{"compound": "hydroxylated α-cristobalite SiO2(101) with 4.9 single silanols per nm²", "system": "reaction O-V(NMe2)3* + H2O + H2O → O-V(NMe2)2(OH)* + HNMe2 + H2O (co-reactant's ligand exchange; following O-H* + V(NMe2)4 → O-V(NMe2)3* + HNMe2; the grafted V is bonded to one O of the surface), surface cell area 1.63 nm²", "method": "ωB97M-V//r2SCAN+rVV10 with a CCSD(T) cluster correction", "remark": "r2SCAN+rVV10 missed its lab check on barriers; the reference surface isn't in its lowest form; the reference surface relaxed to a lower form", "activation barrier (from the adsorbed state) [eV]": 0.41, "transition-state energy (relative to the separated reactants) [eV]": -0.10, "reverse barrier (from the adsorbed products) [eV]": 1.02, "overall barrier (largest rise from any state to a later one, desorption included) [eV]": 1.15}
{"compound": "β-Si3N4(0001) with 6.0 NH2 and 6.0 NH per nm²", "system": "reaction N-H* + SiH2Me2 → N-SiHMe2* + H2 (first ligand exchange), 1.50 nm² cell", "method": "HSE06-D3(BJ)//r2SCAN+rVV10 with a CCSD(T) cluster correction", "remark": "r2SCAN+rVV10 missed its lab check on barriers", "activation barrier (from the adsorbed state) [eV]": 1.66, "transition-state energy (relative to the separated reactants) [eV]": 1.27, "reverse barrier (from the adsorbed products) [eV]": 2.15, "overall barrier (largest rise from any state to a later one, desorption included) [eV]": 1.66}
{"compound": "non-crystalline ZrSiO4", "system": "reaction Si-O + H2 → Si-H + H-O of one molecule with one Si-O bond, at the bond site of the lowest-energy saddle point identified", "method": "rev-vdW-DF2 on r2SCAN+rVV10 geometries", "remark": "barely checked against measurements; a learned potential made the glass; probably about 0.2 eV too low, to judge by coupled cluster on molecules; the search is unsure in glasses with a metal; the attacked bond doesn't fully break", "activation barrier (from the molecule's lowest state beside the bond) [eV]": 1.35}
{"compound": "hydroxylated monoclinic-phase HfO2 (-111), OH site density 2.3 per nm² terminal plus 2.3 per nm² bridging", "system": "reaction O-Ta(NtBu)(NEt2)2* + H2O → O-Ta(NtBu)(NEt2)(OH)* + HNEt2 (co-reactant's ligand exchange; following O-H* + Ta(NtBu)(NEt2)3 → O-Ta(NtBu)(NEt2)2* + HNEt2; the grafted Ta is bonded to two O of the surface), surface cell area 1.31 nm²", "method": "RPBE//r2SCAN+rVV10", "remark": "r2SCAN+rVV10 missed its lab check on barriers; a higher saddle may lie on the way; the barrier may be largely the molecule's release from another site", "activation barrier (from the adsorbed state) [eV]": 0.74, "transition-state energy (relative to the separated reactants) [eV]": 0.25, "reverse barrier (from an intermediate) [eV]": 1.03}
{"compound": "non-crystalline MgSiO3", "system": "reaction Mg-O + H2 → Mg-H + H-O of one molecule with one Mg-O bond, at the bond site of the lowest-energy saddle point identified", "method": "r2SCAN on r2SCAN+rVV10 geometries", "remark": "barely checked against measurements; a learned potential made the glass; probably about 0.2 eV too low, to judge by coupled cluster on molecules; the search is unsure in glasses with a metal; a higher saddle may lie on the way", "activation barrier (from the molecule's lowest state beside the bond) [eV]": 0.85}
{"compound": "clean AlAs(001) with a c(4×4)β surface reconstruction", "system": "reaction In(CH3)3(g) → In(CH3)2* + CH3* (dissociative adsorption) at the two atoms of one dimer (bare As and bare As), middle dimer of its block, 1.28 nm² cell", "method": "rev-vdW-DF2//r2SCAN+rVV10", "remark": "r2SCAN+rVV10 missed its lab check on barriers; other bonds change too; the saddle covers only part of the step", "activation barrier (from the adsorbed state) [eV]": 0.93, "transition-state energy (relative to the separated reactants) [eV]": 0.41}
{"compound": "bare InP(110) surface", "system": "etch step (*P)2(*PBr)InBr → the surface without it + InBr(g) (InBr leaving; once the site has reacted with 1 Br2), surface unit cell of 1.47 nm²", "method": "RPBE//r2SCAN+rVV10", "remark": "not checked against measurements; a lower path may exist; a spin crossing wasn't calculated", "activation barrier [eV]": 2.07, "overall barrier (largest rise from any state to a later one, desorption included) [eV]": 2.07}
{"compound": "β2(2×4) reconstruction of otherwise bare GaAs(001)", "system": "reaction C(CH3)3* → H* + CH2C(CH3)2(g) (β-hydride elimination; the group's β H atom goes to the Ga atom that bore the alkyl) at a threefold atom at the trench's edge and the dimer atom that it bears (Ga-C(CH3)3 and bare As), surface cell area 2.55 nm²", "method": "r2SCAN+rVV10", "remark": "not checked against measurements", "activation barrier [eV]": 1.40, "reverse barrier (from the adsorbed products) [eV]": 0.47, "overall barrier (largest rise from any state to a later one, desorption included) [eV]": 1.40}
{"compound": "hydroxylated β-Ga2O3 substrate, (010) face, OH site density 5.8 nm^-2 (terminal) and 5.8 nm^-2 (bridging)", "system": "reaction OH* + MeOH → OMe* + H2O (surface group's replacement), surface cell area 1.37 nm²", "method": "ωB97M-V//r2SCAN+rVV10", "remark": "not checked against measurements; the barrier may be largely the molecule's release from another site", "activation barrier (from the adsorbed state) [eV]": 0.82, "transition-state energy (relative to the separated reactants) [eV]": -0.21, "reverse barrier (from the adsorbed products) [eV]": 0.39, "overall barrier (largest rise from any state to a later one, desorption included) [eV]": 1.00}
{"compound": "bare InN(10-10)", "system": "reaction NH2N(CH3)2(g) → NH2* + N(CH3)2* (dissociative adsorption; NH2 goes to the In atom and N(CH3)2 to the N atom) at two bonded surface atoms (bare In and bare N), surface cell area 1.61 nm²", "method": "HSE06-D3(BJ)//r2SCAN+rVV10", "remark": "r2SCAN+rVV10 missed its lab check on barriers; a carrier lies partly on the slab's underside; a higher saddle may lie on the way; its electronic state is in doubt", "activation barrier (from the adsorbed state) [eV]": 2.80, "transition-state energy (relative to the separated reactants) [eV]": 0.79, "reverse barrier [eV]": 3.03}
{"compound": "H-covered Ge(110)", "system": "reaction GeH3SiH3(g) + H* → SiH3* + GeH4(g) (exchange with a surface group; the two bonds swap partners) at a surface Ge atom, surface cell area 1.36 nm²", "method": "rev-vdW-DF2//r2SCAN+rVV10", "remark": "not checked against measurements", "activation barrier (from the adsorbed state) [eV]": 2.00, "transition-state energy (relative to the separated reactants) [eV]": 1.77, "reverse barrier (from the adsorbed products) [eV]": 2.14, "overall barrier (largest rise from any state to a later one, desorption included) [eV]": 2.00}
{"compound": "non-crystalline Ta2O5", "system": "reaction Ta-O + H2S → Ta-SH + H-O of one molecule with one Ta-O bond, for one 1.84 Å Ta–O bond chosen for its low-energy transition state, attacked Ta coordinated by 6 O, leaving O by 2 Ta, Ta–O–Ta angle 141°", "method": "r2SCAN+rVV10", "remark": "barely checked against measurements; a learned potential made the glass; other bonds change too; probably about 0.2 eV too low, to judge by coupled cluster on molecules; the search is unsure in glasses with a metal; includes the molecule's move from another atom, where it may react more easily; the attacked bond doesn't fully break; a higher saddle may lie on the way", "activation barrier (from the molecule's lowest state beside the bond) [eV]": 0.75}